DFT results

anatase (titanium(IV) oxide), F_O defect by HSE06 + a hydrogenic model with r²SCAN's band mass (remark: the host's gap is unsure; this method missed its lab check) → (+1/0) charge transition level above the VBM 3.68 eV, (+1/0) charge transition level below the CBM 0.00 eV